First-principles data

| Compound | Space group | Method | Result |
|---|---|---|---|
| rhombohedral Ag2CaSnCl6 (silver calcium tin chloride) | R3 | vdW-DF3-opt2 | mean electron effective mass 1.59 electron masses |
| trigonal RbCdInF6 (rubidium cadmium indium fluoride) | P312 | r2SCAN+D3(BJ)-ATM | volume 18.9 Å³ per atom |
| tetragonal intermetallic LaAg2Ga2 | I4/mmm | SOGGA11 | density of states within about 0.2 eV of the Fermi level 0.561 states/eV per atom |
| tetragonal Rb2SeO2F4 | I4/mmm | r2SCAN meta-GGA | mean electron effective mass 1.02 electron masses |